Simulation summary

Crystal	System	Theory	Remark	Result
Ni at the Ir/TaN coincidence phase boundary, (111) plane of Ir against the Ta-terminated (0001) plane of WC-type TaN	substituting for Ir 1.3 Å from the interface plane, one solute atom per 1.02 nm², matched at 16:13 surface cells, rotated by 13.9°, TaN strained by 2.7% and 2.7%	r2SCAN	not checked against measurements; an idealized interface, with no sites tried inside the TaN	segregation energy from a substitutional site in bulk Ir (negative if bound) -0.31 eV
Zn at the coincidence interface of Ir(111) with Si-terminated 3C-SiC(111)	one solute atom per 0.77 nm², matched at 4:3 surface cells, rotated by 30°, SiC strained by 1.9% and 1.9%	RPBE	not checked against measurements; an idealized interface, with no sites tried inside the SiC	segregation energy from a substitutional site in bulk Ir (negative if bound) (most stable site) -0.48 eV